Calculated properties

clean InN(0001)-(2×2) with In adatoms, neutral Mg atom on In's site, 1.30 nm² cell by r²SCAN+rVV10 (remark: includes a rearrangement of the surface; the polar slab has an unscreened field) => mean length of the Mg atom's bonds to the host (in the top atomic layer (a site that bears an adatom)) 2.03 Å
clean AlN (101̄0), reaction Mg (adatom) + Al (top layer) → Mg (top layer) + Al (adatom) (incorporation of an adatom), 1.23 nm² cell by r²SCAN+rVV10 => mean Mg–host bond length (Mg as an adatom) 2.20 angstrom, average Mg–host bond length for Mg in the top layer 2.00 angstrom